Ta substituting for Co at the Σ11 (113)[1-10] symmetric tilt grain boundary in fluorite CoSi2 (with 1.07 solute atoms per square nanometre) was studied in r²SCAN (remark: not checked against measurements), where its segregation energy from the same sort of site in bulk CoSi2 (negative if bound) at the most stable site equals -1.59 eV.